Computed values

r2SCAN predicts that MoNiGa in Imma, orthorhombic has an electron-phonon coupling constant λ of 0.353 and a conduction-electron mean free path at 300 K of 5.274 nm.